Within RPBE//r2SCAN+rVV10, the reaction O-Mo(NtBu)2(NMe2)* + H → O-Mo(NtBu)2(NMeCH2)* + H2 (hydrogen abstraction by a radical; following O-H* + Mo(NtBu)2(NMe2)2 → O-Mo(NtBu)2(NMe2)* + HNMe2; the grafted Mo is bonded to one O of the surface) on α-cristobalite SiO2(101) with 4.9 single Si-OH groups per nm² (1.63 nm² cell) (remark: not checked against measurements; no saddle was found) is found to have an effective energy barrier including the desorption step (largest climb from any state to any later state) of 0.05 eV. The etch step (*Si)2(*SiF)Si• + FNO(g) → (*Si)2(*SiF)SiF + NO(g) (the dangling bond taking F from FNO) on Si(100)(2×1) with two F atoms per dimer (one on each Si) (1.18 nm² cell) was studied in HSE06-D3(BJ)//r2SCAN+rVV10 (remark: this method missed its lab check on barriers; no saddle was found; other bonds change too; semilocal DFT tends to lower or remove radicals' barriers), where its overall E_a (max. rise from any state to a later one, incl. desorption) equals 0.91 eV.